Simulation summary

At the ωB97M-V//ωB97X-D3(BJ) level, gaseous Ti(OiPr)3 (name: triisopropoxotitanium) shows a Ti 3d AO contribution to the excess-electron MO (optimized anion) of 68 %, a Ti 4s AO contribution to the excess-electron MO (optimized anion) of 27 % and a root-mean-square (RMS) radius of the orbital occupied by the extra electron in the geometry-optimized anion of 1.8 Å.

According to ωB97M-V//ωB97X-D3(BJ), gaseous TiCl2(OMe)2 (name: dichlorodimethoxotitanium) has a Ti 3d AO contribution to the excess-electron MO (optimized anion) of 76 %, a Cl 3p AO contribution to the excess-electron MO (optimized anion) of 12 %, a proportion of the added electron's orbital lying outside the occupied shells of the free atoms at the optimized anion geometry of 9 % and a root-mean-square (RMS) radius of the orbital occupied by the extra electron in the geometry-optimized anion of 1.3 Å.

According to ωB97M-V//ωB97X-D3(BJ), gaseous TiCl4(CO) (name: carbonyltetrachlorotitanium) has a Ti 3d AO contribution to the excess-electron MO (optimized anion) of 73 %, a Cl 3p AO contribution to the excess-electron MO (optimized anion) of 19 %, a proportion of the added electron's orbital lying outside the occupied shells of the free atoms at the optimized anion geometry of 8 % and a root-mean-square (RMS) radius of the orbital occupied by the extra electron in the geometry-optimized anion of 1.4 Å.

At the ωB97M-V//ωB97X-D3(BJ) level, gaseous TiCl3(NSi2H6) (name: trichloro(disilylamido)titanium) shows a Ti 3d AO contribution to the excess-electron MO (optimized anion) of 78 %, a Cl 3p AO contribution to the excess-electron MO (optimized anion) of 13 %, a proportion of the added electron's orbital lying outside the occupied shells of the free atoms at the optimized anion geometry of 7 % and a root-mean-square (RMS) radius of the orbital occupied by the extra electron in the geometry-optimized anion of 1.3 Å.

At the ωB97M-V//ωB97X-D3(BJ) level, gaseous TiF(OH)3 (name: fluorotrihydroxotitanium) shows a Ti 3d AO contribution to the excess-electron MO (optimized anion) of 77 %, an O 2p AO contribution to the excess-electron MO (optimized anion) of 6 %, a proportion of the added electron's orbital lying outside the occupied shells of the free atoms at the optimized anion geometry of 10 % and a root-mean-square (RMS) radius of the orbital occupied by the extra electron in the geometry-optimized anion of 1.1 Å.

At the ωB97M-V//ωB97X-D3(BJ) level, gaseous TiCl4(PMe3) (name: tetrachloro(trimethylphosphine)titanium) shows a Ti 3d AO contribution to the excess-electron MO (optimized anion) of 77 %, a Cl 3p AO contribution to the excess-electron MO (optimized anion) of 16 %, a proportion of the added electron's orbital lying outside the occupied shells of the free atoms at the optimized anion geometry of 7 % and a root-mean-square (RMS) radius of the orbital occupied by the extra electron in the geometry-optimized anion of 1.3 Å.

According to ωB97M-V//ωB97X-D3(BJ), gaseous TiCp2Cl (name: chlorobis(cyclopentadienyl)titanium) has a Ti 3d AO contribution to the excess-electron MO (optimized anion) of 77 %, a C 2p AO contribution to the excess-electron MO (optimized anion) of 14 %, a Cl 3p AO contribution to the excess-electron MO (optimized anion) of 5 % and a root-mean-square (RMS) radius of the orbital occupied by the extra electron in the geometry-optimized anion of 1.5 Å.

According to ωB97M-V//ωB97X-D3(BJ), gaseous TiCl2(NMe2) (name: dichloro(dimethylamido)titanium) has a Ti 3d AO contribution to the excess-electron MO (optimized anion) of 85 %, a Cl 3p AO contribution to the excess-electron MO (optimized anion) of 8 %, a proportion of the added electron's orbital lying outside the occupied shells of the free atoms at the optimized anion geometry of 6 % and a root-mean-square (RMS) radius of the orbital occupied by the extra electron in the geometry-optimized anion of 1.2 Å.